In₂Ga (I4/mmm, #139) was studied in DFT (PBE), where its mean density of states in a window of roughly ±0.2 eV centred on EF equals 0.395 states/eV per atom.
MgHgPb₃Te₅ (R3m, #160) (pressurized to 6 GPa) was studied in DFT (PBE), where its lattice constant a equals 4.340 Å, its c-axis length equals 53.21 Å, its crystal density equals 8.520 g/cc, its average nearest-neighbour interatomic distance equals 3.028 Å, its minimum distance from Pb to its nearest neighbors equals 3.126 Å and its maximum distance from Pb to its first-shell neighbors equals 3.177 Å.